DFT results

Task: estimate the HSEsol result for Ti3Ru2PtFe3Al3 in Imm2.
Answer: theoretical VBM–CBM gap 0.00 eV

Q: What does DFT-HSE06 give for Rb$_2$SICl$_3$Br$_2$ in Fmm2 (cell parameters taken from Cs$_2$SICl$_3$Br$_2$)?
A: The theoretical VBM–CBM gap is 2.26 eV.

Q: What does DFT-HSE06 give for GaSc$_2$Y$_2$N$_5$ in Immm (cell parameters taken from Y$_2$Sc$_2$InN$_5$)?
A: The theoretical VBM–CBM gap is 1.55 eV.

Q: What does WC give for indium suboxide in P6$_3$mc (cell parameters taken from Sc$_2$O)?
A: The theoretical VBM–CBM gap is 0.00 eV.

Task: estimate the B3PW91 result for Cu3PS4 in Pmn21 (-1.5% biaxial strain in the (010) plane).
Answer: theoretical VBM–CBM gap 2.67 eV

Task: estimate the HSEsol result for Ga$_3$AlCo$_4$Y$_2$ in Amm2.
Answer: theoretical VBM–CBM gap 0.00 eV

Task: estimate the DFT-r2SCAN result for GaNaSe$_2$S in Cm.
Answer: theoretical VBM–CBM gap 0.00 eV

Q: What does DFT-r2SCAN give for Al$_4$CuTa in P4/mmm?
A: The theoretical VBM–CBM gap is 0.00 eV.

Task: estimate the DFT-HSE06 result for AlPt$_5$Hf in P4/mmm.
Answer: theoretical VBM–CBM gap 0.00 eV

Task: estimate the PBEsol+SOC result for Cu3Au-type Pt$_3$Mn (-0.8% (110) biaxial strain).
Answer: theoretical VBM–CBM gap 0.00 eV

Q: What does r2SCAN+D4 give for La2SeF2Cl2 in R-3m?
A: The theoretical VBM–CBM gap is 3.07 eV.

Q: What does DFT (LDA) give for zinc selenide in P6$_2$22?
A: The theoretical VBM–CBM gap is 0.91 eV.
Experiment gives ZnSe (phase not stated) a band gap of 2.7 eV (300 K, direct; zincblende and wurtzite not distinguished).